DFT results

compound, case, method, result
[Ru(CH2N5)(H2O)5]⁺(aq), "octahedral, singlet, ligand bound by 1 ring N; ligand, in any protonation state: 5-aminotetrazolate", B3LYP-D4/C-PCM with 12 explicit outer waters, "⟨r(Ru–N_ring)⟩ 2.014 angstrom; Ru–water bond distance (avg.) 2.161 angstrom; hydrogen-bond number NHB (donor: solute, acceptor: outer waters) 9; number of hydrogen bonds donated to the solute by outer-shell water molecules 8"
[Ru(C3H4N2)(H2O)5]²⁺ in aqueous solution, "octahedral, singlet, ligand bound by 1 ring N, protonated at ring N; ligand, in any protonation state: pyrazole", B3LYP-D4/C-PCM with 12 explicit outer waters, "⟨r(Ru–N_ring)⟩ 2.028 angstrom; Ru–water bond distance (avg.) 2.162 angstrom; hydrogen-bond number NHB (donor: solute, acceptor: outer waters) 11; number of hydrogen bonds donated to the solute by outer-shell water molecules 5"
[Ru(C7H3NO4)(H2O)3]⁺(aq), "octahedral, doublet, ligand bound by 2 carboxyl O and 1 ring N; ligand, in any protonation state: dipicolinate", B3LYP-D4/C-PCM with 12 explicit outer waters, "⟨r(Ru–N_ring)⟩ 1.948 angstrom; dav(Ru–O_carboxyl) 2.064 angstrom; Ru–water bond distance (avg.) 2.066 angstrom; hydrogen-bond number NHB (donor: solute, acceptor: outer waters) 6; number of hydrogen bonds donated to the solute by outer-shell water molecules 5"
aqueous [Ru(C3H4N2)(OH)(H2O)4]²⁺, "octahedral, doublet, ligand bound by 1 ring N, protonated at ring N; ligand, in any protonation state: imidazole", B3LYP-D4/C-PCM with 12 explicit outer waters, "⟨r(Ru–N_ring)⟩ 2.043 angstrom; Ru–O(H) bond length (avg.) 1.967 angstrom; Ru–water bond distance (avg.) 2.083 angstrom; hydrogen-bond number NHB (donor: solute, acceptor: outer waters) 8; number of hydrogen bonds donated to the solute by outer-shell water molecules 2"
aqueous [Ru(C7H6N2)(H2O)5]³⁺, "octahedral, doublet, ligand bound by 1 ring N, protonated at ring N; ligand, in any protonation state: benzimidazole", B3LYP-D4/C-PCM with 12 explicit outer waters, "⟨r(Ru–N_ring)⟩ 2.009 angstrom; Ru–water bond distance (avg.) 2.076 angstrom; hydrogen-bond number NHB (donor: solute, acceptor: outer waters) 11; number of hydrogen bonds donated to the solute by outer-shell water molecules 1"
[Ru(C3H4N2)2(H2O)4]³⁺ in aqueous solution, "octahedral, doublet, ligand bound by 2 ring N, protonated at ring N ×2; ligand, in any protonation state: imidazole", B3LYP-D4/C-PCM with 12 explicit outer waters, "⟨r(Ru–N_ring)⟩ 2.016 angstrom; Ru–water bond distance (avg.) 2.099 angstrom; hydrogen-bond number NHB (donor: solute, acceptor: outer waters) 9; number of hydrogen bonds donated to the solute by outer-shell water molecules 2"